DFT results

With rVV10, we obtain for HgGeS (space group P3m1) (-2.4% biaxial strain in the (0001) plane) a minimum optical phonon frequency ω_min at the Γ point (imaginary modes negative) of 19.85 cm^-1.